Calculated properties

With RPBE, we obtain for Mn at the Σ9 (221)[11̄0] symmetric tilt grain boundary in fcc Ir (1.13 solutes per nm² of boundary) (remark: the same calculation in r2SCAN missed its lab check) a strongest-binding-site segregation energy, relative to the most stable site in bulk Ir (negative if bound) of -0.10 eV.